Formula & Space group & Method & Result \\
\hline
Cr$_3$PdB$_3$ (chromium palladium boride) & #63 & r²SCAN & largest on-site spin moment (sphere-integrated) 2.31 μB; energy change from the most favourable altermagnetic order to the most favourable competing order -122 meV per magnetic atom \\
Gd$_3$BS$_6$ & #36 & r²SCAN & largest on-site spin moment (sphere-integrated) 6.96 μB; energy change from the most favourable altermagnetic order to the most favourable competing order -0.3 meV per magnetic atom \\
La$_5$Fe$_2$B$_6$ (lanthanum iron boride) & #166 & r²SCAN & largest on-site spin moment (sphere-integrated) 1.93 μB \\
CuFeO & P4/nmm & r²SCAN & largest on-site spin moment (sphere-integrated) 3.49 μB \\